First-principles data

amorphous Si3N4 with 4.3 F and 4.3 NH per nm², etch step (*N)2SiF2 + Cl(g) → (*N)SiClF2 + *N• (Cl• breaking the Si-N back bond, from the Si side; once the site has reacted with 1 HF), at a site where one Si atom starts bonded to F at 1.58, F at 1.58, N at 1.73, N at 1.74 Å, 1.16 nm² cell; r²SCAN+rVV10 (remark: one patch of a glass that a learned potential made; one site of one small amorphous model; the saddle covers only a later part of the step; the surface is metastable, as it has a lower form; without the halogen atom's spin-orbit coupling); ZPE correction to the transition-state energy (vs. separated reactants) 0.00 eV
amorphous In-Ga-Zn oxide (In:Ga:Zn = 2:1:3), In atom (bonded to 6 O; 3.30 Å from the defect) at interstitial H (charge -1; as H on metal; nearest metals Ga at 1.6 Å, In at 1.9 Å, Zn at 2.7 Å, Zn at 3.0 Å and Ga at 3.2 Å); r2SCAN (remark: such values missed their lab check, which had only other elements; a learned potential made the glass; usually not the lowest form at this charge); ¹¹⁵In quadrupolar coupling constant C_Q 228 MHz; electric-field-gradient (EFG) asymmetry η 0.24
B1 TaC, migration of the Ni_Ta–v_Ta pair, path: the lowest for long-range travel; PBEsol (remark: not checked against measurements); diffusion energy barrier 3.94 eV
short-circuited Pt/o-Hf0.5Zr0.5O2/Pt heterostructure (polar Pca2_1 phase, all layers (111)-oriented), 6 cation planes thick, ordered alloy, fcc Pt strained to fit the film, abrupt single-domain model, polarization counted from cubic fluorite, with Y in place of all the outermost cations and 1/2 O removed for each outermost cation at its top interface, polarized toward the top interface, at the interface that the polarization points away from; r²SCAN+rVV10 (remark: not checked against measurements; an electrode reconstructed); area-normalised count of contacts from film oxygen to electrode platinum 6.6 per nm²; shortest O(film)–Pt(electrode) distance 2.01 Å; mean contact distance d(O_film–Pt_electrode) 2.11 Å; area-normalised count of contacts from film hafnium to electrode platinum 13.3 per nm²; shortest Hf(film)–Pt(electrode) distance 3.07 Å; mean contact distance d(Hf_film–Pt_electrode) 3.45 Å
(101) face of α-cristobalite SiO2 carrying 4.9 NH2 per nm², etch step (*O)Si(OH)3 + H2O(g) → *OH + Si(OH)4(g) (H2O breaking the last Si-O back bond; once the site has reacted with 2 H2O), 1.63 nm² cell; HSE06-D3(BJ)//r²SCAN+rVV10 (remark: not checked against measurements; the surface is metastable, as it has a lower form); E_ads = E(surface + reactant) − E(surface) − E(reactant) -0.66 eV; ΔE_rxn with reactants and products at infinite separation 0.70 eV; final-state energy relative to the separated reactants (products still adsorbed) -0.62 eV; E_des of the gaseous product 1.32 eV
Sc2O3 (bixbyite), (111) surface, no adsorbates, reaction Sc(CF3COO)2* + CF3COOH(g) → Sc(CF3COO)3* + H* (on O) at a top Sc atom (originally bonded to 5 O), 1.67 nm² cell; ωB97M-V//r²SCAN+rVV10 (remark: not checked against measurements; a state may be metastable); reaction energy of the ligand's uptake -2.47 eV
five-coordinate site of α-AlF3(01-12), ligand transfer F* + SiCl4 → Cl* + SiFCl3, which hands Cl to a top Al atom (originally bonded to 5 F), 1.92 nm² cell; RPBE//r²SCAN+rVV10 (remark: not checked against measurements); energy of the most strongly bound state found relative to the separated reactants -0.12 eV
monoclinic HfO2 in P21/c, La on Hf's site next to interstitial Cu, charge -2, atom: Hf with 7 O at 2.12 to 2.29 Å and 1 Cu at 2.58 Å, 2.6 Å from the defect; r²SCAN ΔSCF (remark: such values missed their lab check, which had only other elements; the frozen core may make Hf's shifts 10 to 20% too large); binding-energy shift of the Hf 4f photoemission peak from its position in the defect-free material -1.28 eV; initial-state term of ΔEB(Hf 4f) (defective minus perfect crystal) -0.73 eV; screening contribution to the Hf 4f binding-energy shift with respect to the pristine crystal -0.55 eV
SrTiO3(001) (tetragonal, TiO2-terminated), bare before adsorption of 7.4 HCl per nm², removal of one surface atom as TiCl4(g), 1.21 nm² cell; HSE06//r²SCAN+rVV10 (remark: not checked against measurements; a rebuilt layer, which a real surface needn't reach; an upper bound); ΔE_rem (minimum over sites found, any ligands supplied by the surface) 3.97 eV
subsurface interstitial Si under the Rh(110) surface, 1.6 Si atoms/nm², most stable site 2.15 to 4.3 Å deep; rev-vdW-DF2 (remark: metastable, as a structure with a displaced host atom lies over 1 eV lower); lowest of the three Si normal-mode frequencies in a rigid host 456 cm⁻¹; middle of the three vibrational frequencies of Si (host atoms fixed) 482 cm⁻¹; largest of the three silicon vibration frequencies in the rigid-lattice approximation 484 cm⁻¹
In-Zn-O in the amorphous phase (In:Zn at. ratio 2:1), O atom (bonded to 3 In; 1.81 Å from the defect) at interstitial H (charge +1; as a hydroxyl; nearest metals Zn at 2.4 Å, In at 2.6 Å, In at 2.8 Å, In at 2.9 Å and In at 3.0 Å); r2SCAN (remark: not checked against measurements; a learned potential made the glass; the structure isn't a minimum in HSE06; without the cell's charged background, about 0.2 eV higher per unit of positive charge; with the core hole its sign may differ); initial-state O 1s core-level binding energy shift relative to the O average in the defect-free film 0.66 eV; initial-state ΔBE(O 1s) vs. the same atom without the defect 0.48 eV
zinc blende InP in #216, Pt interstitial, neutral, 1e20 defects/cm³; HSE06 (partly with r²SCAN force constants) + T-matrix and Boltzmann transport (remark: the same calculation in r2SCAN missed its lab check; from a small supercell, whose images affect the defect strongly; rough, as an atom is too loosely held to be harmonic); lattice thermal conductivity at room temperature with defect scattering from force-constant changes only (defect mass neglected) 16.3 W/m·K
In-Ga-O in the amorphous phase (In:Ga at. ratio 3:1), O atom (bonded to 3 In; 3.97 Å from the defect) at an O vacancy holding one H (charge -1; as H on metal; the missing O was bonded to 3 In and 1 Ga; nearest metals In at 1.9 Å, In at 2.0 Å, Ga at 2.1 Å, In at 2.7 Å and Ga at 3.7 Å); HSE06 on r²SCAN geometries (remark: such values missed their lab check; a learned potential made the glass; it may ionize in a larger cell; metals trap two of the electrons, and in HSE06 such forms are almost never as stable as charge +1); electric quadrupole coupling constant C_Q of the O-17 nucleus 5.09 MHz
initially adsorbate-free Al(110) slab with Cl added at an areal density of 8.9 nm⁻², recoil ejection of AlCl2 from the surface, kick along the outward normal to the group AlCl2 as a whole, which has 2 Al-Cl bonds to the surface and whose Al lies 1.66 Å below the highest atom, 0.90 nm² cell at 0 K, one trajectory after a recoil of 3.123 eV, the departing fragment being the kicked atoms with any ligands that hung on them, less any that have broken away; r²SCAN molecular dynamics (remark: may be off, as the trajectory didn't conserve energy well); fragment rise at 22.67 fs 0.55 Å; fragment rise at 45.73 fs 1.02 Å; fragment rise at 80.79 fs 1.52 Å; fragment rise at 131.44 fs 2.03 Å; fragment rise at 174.29 fs 2.52 Å; fragment rise at 213.25 fs 3.04 Å
gas-phase dissociative electron attachment e⁻ + SiF3(hmds) → SiF2(hmds) + F⁻, hmds: bis(trimethylsilyl)amido; ωB97M-V//ωB97X-D3(BJ) (remark: not checked against measurements); reaction threshold energy from thermochemistry at 0 K 3.75 eV
fluorine-passivated wurtzite ZnO(10-10) with 11.9 fluorine atoms per nm², ligand transfer F* + CF3COOH → CF3COO* + HF, which hands CF3COO to a top Zn atom (originally bonded to 4 F and 1 O), 1.34 nm² cell; r²SCAN+rVV10 (remark: the saddle may be that of another motion; the surface is metastable, as it has a lower form); zero-point correction to the activation barrier from the adsorbed state -0.07 eV; ZPE correction to the transition-state energy (vs. separated reactants) -0.02 eV
wurtzite GaN in P63mc, Li on Ga's site next to Mn on Ga's site, in its lowest form at each charge; HSE06 (remark: not checked against measurements); Fermi level above EV at which the stable charge state changes between 0 and -1, for a hydrostatic volume change of -1.5% 1.305 eV; Fermi level above EV at which the stable charge state changes between 0 and -1, for a hydrostatic volume change of +1.5% 1.242 eV; ε(0/-1) − E_VBM at -2% biaxial (001) strain 1.348 eV; ε(0/-1) − E_VBM at +2% biaxial (001) strain 1.059 eV; thermodynamic transition level (0/-1) relative to the valence band maximum, uniaxial stress along [100] giving -1% strain, energetically preferred orientation 1.235 eV; thermodynamic transition level (0/-1) relative to the valence band maximum, uniaxial stress along [100] giving +1% strain, energetically preferred orientation 1.199 eV
monoclinic (P21/c) Hf0.5Zr0.5O2 with Sr on 3.12% of the cation sites and compensating vacancies on 1.56% of the O sites, clamped to the polar phase's (111) plane at +2% biaxial strain, in its own lowest orientation, one quasi-random Zr16Hf15SrO63 cell; LDA (remark: not checked against measurements); energy referenced to the polar Pca21 film -7.1 meV per formula unit
IrSi in Pnma, Nb on Si's site; r2SCAN (remark: not checked against measurements); solution energy of Nb relative to bulk Nb and bulk Si 1.40 eV
gaseous Cr(CO)5(SMe2), name: pentacarbonyl(dimethyl sulfide)chromium; binary-encounter-Bethe (BEB) theory on Hartree-Fock orbitals with an ωB97M-V threshold (remark: not checked against measurements; its ionization threshold is unsure); electron-impact TICS at 50 eV 22.2 Å²; electron-impact TICS at 70 eV 24.7 Å²; electron-impact TICS at 100 eV 25.2 Å²; electron-impact TICS at 200 eV 21.3 Å²; electron-impact TICS at 500 eV 13.2 Å²; electron-impact TICS at 1000 eV 8.20 Å²
Ag(111)-supported Nb6 cluster, lowest form found, unreacted with the surface; RPBE (remark: the same calculation in r2SCAN+rVV10 missed its lab check); binding energy per atom relative to isolated adatoms (positive = bound) 2.41 eV; energy required to detach a single atom from the cluster onto the bare surface as an isolated adatom 2.49 eV; formation energy per atom relative to the bulk metal 1.83 eV; average energy per atom needed to remove all atoms of the cluster from the surface to vacuum as free atoms 4.55 eV; reaction energy for dissociation into adsorbed fragments of 4 and 2 atoms 2.18 eV; reaction energy for dissociation into adsorbed fragments of 3 and 3 atoms 2.50 eV
gaseous Co(C2Me2)(CO)2(NO), name: (2-butyne)dicarbonyl(nitrosyl)cobalt; binary-encounter-Bethe (BEB) theory on G0W0 levels//ωB97X-D3(BJ) (remark: not checked against measurements; spin-contaminated); maximum total EI cross section 23.3 Å²; peak position of the electron-impact ionization cross section 90 eV
the reaction MoOCl3* → MoOCl2* + Cl* on Mo(110) precovered with 10.7 Si per nm², 1.12 nm² cell; optB88-vdW//rev-vdW-DF2 (remark: the same calculation in rev-vdW-DF2 missed its lab check on clean surfaces' barriers); apparent activation energy relative to the gas-phase reactant -2.13 eV; difference in gas-referenced transition-state energy between the covered and clean surfaces (covered − clean) 2.97 eV
Al vacancy near the heterointerface of Al0.5Ga0.5N grown pseudomorphically on GaN(0001), 3.5 Å into the Al0.5Ga0.5N from interface 2, the N face, (000-1), of GaN against Al0.5Ga0.5N, at a site bonded to 4 N; TASK (remark: one site in one model; the same calculation in HSE06 missed its lab check); effective U for charge state -1 0.45 eV; effective U for charge state -2 0.41 eV